## wurtzite ZnO with Ca on 25% of the cation sites, (0001) film at +1% biaxial strain, one quasi-random Zn36Ca12O48 cell
r2SCAN+rVV10 results
density: 4.846 g/cm³
effective polar phonon frequency (perpendicular to c): 389 cm-1
effective polar phonon frequency (along c): 321 cm-1

## wz-AlN:Sr,Sn with 4.17% Sr and 4.17% Sn as percentages of all cation sites, fully relaxed, single Al44Sr2Sn2N48 SQS
r2SCAN+rVV10 results
density: 3.616 g/cm³
effective polar phonon frequency (perpendicular to c): 638 cm-1
effective polar phonon frequency (along c): 547 cm-1

## wurtzite AlN, (0001) film at +1% biaxial strain
r2SCAN+rVV10 results
density: 3.235 g/cm³
effective polar phonon frequency (perpendicular to c): 663 cm-1
effective polar phonon frequency (along c): 611 cm-1

## IrSi (space group Pnma), randomly placed interstitial O atoms, 12.0 per 100 lattice sites
DFT-PBEsol results
remark: a cell changed shape, which a film might not allow
density: 12.0 g/cm³
volume change from the perfect crystal with as many sites (uncertain by 0.5 points or more): 10.6 %

## ZrO2 (Pca2₁) doped with Ce at 6.25% of the cation sublattice, (111) film, +2% biaxial strain, one Zr30Ce2O64 SQS
r2SCAN+rVV10 results
density: 5.960 g/cm³
effective polar phonon frequency: 275 cm-1

## polar orthorhombic (Pca21) ZrO2 with Ni on 9.38% of the cation sites and compensating vacancies on 4.69% of the O sites, stress-free, one quasi-random Zr29Ni3O61 cell
r2SCAN+rVV10 results
density: 5.867 g/cm³
effective polar phonon frequency: 265 cm-1

## P21/c monoclinic phase of Hf0.5Zr0.5O2 with Sr dopants at 3.12% of cation sites and charge-neutralizing O vacancies at 1.56% of sites, in-plane cell vectors of the polar phase's (111) plane scaled by +2% biaxial strain, own orientation of lowest energy, one special quasi-random Zr16Hf15SrO63 cell
r2SCAN+rVV10 results
density: 8.030 g/cm³
effective polar phonon frequency: 335 cm-1

## solid Ir2(cod)2(OEt)2, molecular crystal, space group P2/c, 2 formula units per primitive cell
rev-vdW-DF2 results
density: 2.375 g/cm³
lattice constant along the unique axis: 6.279 Å

## wz-Al0.75Sc0.25N:Zn,Hf with 2.08% Zn and 2.08% Hf as percentages of all cation sites, fully relaxed, single Al34Sc12HfZnN48 SQS
r2SCAN+rVV10 results
density: 3.620 g/cm³
effective polar phonon frequency (perpendicular to c): 618 cm-1
effective polar phonon frequency (along c): 510 cm-1

## W54Si36N10 as a non-crystalline solid, prepared by the melt-quenching technique
DFT-PBEsol results
remark: a learned potential made the glass
density: 13.1 g/cm³

## solid Cd(C11H22N2PSSe)2 (C11H22N2PSSe has SMILES CC(C)P(=S)(N=C([Se-])N1CCCC1)C(C)C), molecular crystal, space group P-1, 2 formula units per primitive cell, an ordered model of a disordered crystal
rev-vdW-DF2 results
density: 1.687 g/cm³

## solid In2(tmeda)(Me)6, molecular solid, P21/c, 2 f.u. per primitive cell, assumed isostructural with the gallium analogue
rev-vdW-DF2 results
remark: the real compound may be bridged, and far less volatile
density: 1.599 g/cm³
lattice constant along the unique axis: 7.361 Å
lowest optical phonon wavenumber at Γ: 19 cm-1